Simulation summary

Formula, Symmetry, Functional, Remark, ΘD (elastic) [K]
YAgSSe, Cmm2, PET-MAD-S 1.6 (machine-learned potential), -, 265.5
BaHfBi2O8, C2/m, GGA-PBEsol, -, 286.1
ScPbIO6, "P312, #149", HISS, -, 355.7
HfTiNbSn, "P4mm, #99", GGA-PBEsol, -, 296.8
W2CoB2, Immm, GGA-PBEsol, -, 598.3
B5N2P2As, Imm2, MACE-MPA-0 (machine-learned potential), doubtful: it relaxed to a cell whose proportions differ from the given one's by over 8%, 919.8
La2AsS, "P4/mmm, #123", HSE, -, 309.7
Pb5CdSe3Te3, "P3m1, #156", GGA-PBEsol, -, 174.8
Cu4SnPbSe6, "Cm, #8", GGA-PBEsol, -, 204.3
La6Al2CO, Fm-3m, PET-OMAD-S (machine-learned potential), -, 240.8
Ga2B3P5, "Imm2, #44", GGA-PBEsol, -, 673.5
RbY2CsS4, "P-6m2, #187", BEEF-vdW, -, 277.9
RbSnAs, "P3m1, #156", GGA-PBEsol, -, 184.8
MgTi2Cr, "P4/mmm, #123", N12, -, 246.7
La2ScZrP4, "P2/m, #10", GGA-PBEsol, -, 402.6
Na2CaSnSTe3, "Cm, #8", GGA-PBEsol, -, 102.1